Relaxed structures from a DFT study of Al on B's site next to Be on B's site in BN (P63/mmc); at the measured lattice

They can include metastable forms, forms that only their symmetry keeps from distorting, and reference structures, such as a clean host or a free molecule. Many lattices were held, and may come from another functional. Learned potentials proposed many of the starting structures, and made any amorphous part.

A supercell with the defect (1 Al, 82 B, 1 Be and 84 N atoms, net moment 1 μB), relaxed in HSE06:
168
Lattice="-8.764 6.5056 -6.661 -8.764 6.5056 6.661 8.764 6.5056 -6.661" pbc="T T T"
N 0.038 11.618 -11.632
B -1.215 12.343 -11.605
N -1.219 13.776 -11.606
B -3.774 9.398 -8.353
B -1.273 9.4 -8.357
B -6.276 9.398 -8.343
B 1.23 9.399 -8.338
B 3.735 9.401 -8.337
N -5.026 10.121 -8.343
N -2.523 10.121 -8.343
N -0.02 10.122 -8.334
N 2.485 10.123 -8.338
B -5.025 11.566 -8.329
B -2.524 11.566 -8.331
B -0.023 11.565 -8.334
N -6.277 12.29 -8.319
N -3.774 12.29 -8.318
N -1.271 12.29 -8.323
B -6.276 13.735 -8.31
B -3.775 13.735 -8.311
B -1.273 13.734 -8.324
N -5.026 14.458 -8.306
N -2.522 14.458 -8.313
B -5.026 15.904 -8.311
N -6.279 16.627 -8.314
N -6.231 5.067 -4.989
N -3.733 5.061 -4.996
N -1.236 5.061 -4.996
N 1.263 5.067 -4.985
B -7.476 5.803 -4.981
B -4.983 5.781 -4.995
B -2.485 5.782 -4.997
B 0.014 5.783 -4.986
N -7.471 7.244 -4.981
N -4.977 7.228 -4.99
N -2.485 7.228 -4.989
N 0.009 7.228 -4.975
B -8.723 7.963 -4.967
B -6.224 7.956 -4.993
B -3.731 7.951 -5.001
B -1.236 7.951 -4.985
B 1.253 7.956 -4.954
N -8.719 9.394 -4.974
N -6.218 9.395 -4.997
N -3.729 9.396 -4.992
N -1.239 9.396 -4.981
B -9.977 10.093 -4.969
B -7.467 10.114 -4.989
B -4.975 10.123 -5
B -2.483 10.122 -4.992
B 0.006 10.121 -4.963
N -9.966 11.519 -4.989
N -7.458 11.545 -4.983
N -4.972 11.565 -4.999
N -2.484 11.565 -4.989
N 0.003 11.565 -4.96
B -8.701 12.276 -4.96
B -6.22 12.291 -4.991
B -3.729 12.292 -4.998
B -1.24 12.292 -4.976
N -6.207 13.735 -4.991
N -3.727 13.736 -4.997
N -1.242 13.737 -4.975
B -7.47 14.449 -4.955
B -4.974 14.461 -4.997
B -2.485 14.461 -4.99
N -7.494 15.913 -4.965
N -4.984 15.907 -4.993
N -10.014 16.041 -5.005
B -6.246 16.627 -4.984
B -8.753 16.673 -4.974
N 3.755 5.12 -4.943
N 6.282 5.169 -4.945
B 2.505 5.81 -4.947
B 5.015 5.839 -4.94
N 2.503 7.248 -4.938
N 5.016 7.271 -4.929
B 3.757 7.966 -4.93
B 6.281 7.969 -4.939
N 1.249 9.394 -4.945
N 3.754 9.398 -4.931
B 2.498 10.108 -4.929
N -8.657 13.682 -4.894
Be -9.972 14.504 -4.876
B -2.52 2.895 -1.676
B -0.014 2.893 -1.675
N -3.774 3.62 -1.68
N -1.269 3.617 -1.68
N 1.235 3.616 -1.675
B -6.287 5.058 -1.688
B -3.775 5.057 -1.684
B -1.26 5.057 -1.683
B 1.239 5.06 -1.666
N -7.532 5.785 -1.678
N -5.027 5.786 -1.688
N -2.521 5.786 -1.684
N -0.016 5.785 -1.67
B -7.54 7.227 -1.688
B -0.007 7.228 -1.662
N -8.783 7.953 -1.676
N -6.279 7.954 -1.693
N -1.269 7.954 -1.666
N 1.235 7.953 -1.655
B -11.287 9.398 -1.66
B -8.785 9.399 -1.679
B -6.284 9.405 -1.696
B -1.263 9.406 -1.667
B 1.236 9.399 -1.652
N -12.538 10.121 -1.659
N -10.034 10.121 -1.67
N -7.529 10.122 -1.692
N -5.027 10.126 -1.709
N -2.521 10.127 -1.698
N -0.018 10.123 -1.667
B -15.042 11.567 -1.665
B -12.539 11.567 -1.677
B -10.035 11.568 -1.682
B -7.532 11.571 -1.688
B -5.028 11.581 -1.701
B -2.521 11.581 -1.691
B -0.017 11.571 -1.667
N -13.79 12.29 -1.679
N -11.286 12.29 -1.691
N -8.782 12.29 -1.681
N -6.279 12.294 -1.69
N -3.774 12.295 -1.689
N -1.27 12.294 -1.677
B -13.79 13.736 -1.69
B -11.288 13.736 -1.7
B -8.782 13.737 -1.695
B -6.28 13.741 -1.678
B -3.775 13.743 -1.675
B -1.268 13.74 -1.671
N -15.041 14.458 -1.684
N -12.538 14.458 -1.697
N -10.035 14.458 -1.71
N -7.531 14.46 -1.672
N -5.027 14.463 -1.671
N -2.522 14.463 -1.67
B -5.058 7.214 -1.632
B -2.489 7.214 -1.629
B -3.773 9.442 -1.641
N -3.773 7.958 -1.41
Al -3.748 7.997 0.623
N -2.409 7.058 1.342
N -3.725 9.608 1.312
N -5.11 7.146 1.367
B -4.988 10.194 1.543
B -5.037 5.749 1.594
B -2.474 5.669 1.589
B -6.277 7.94 1.559
N -6.237 9.407 1.556
B -7.489 10.123 1.64
B -2.474 10.252 1.573
N -2.484 2.896 1.711
B -3.751 3.595 1.716
N -6.277 5.035 1.721
N -3.761 5.025 1.658
B -7.515 5.781 1.706
N -7.527 7.229 1.698
B -8.762 7.957 1.689
N -11.248 9.4 1.668
N -8.747 9.402 1.666
B -12.501 10.121 1.664
B -9.997 10.122 1.666
N -7.53 5.785 4.995
B -7.528 7.231 4.987
N -8.781 7.954 4.991
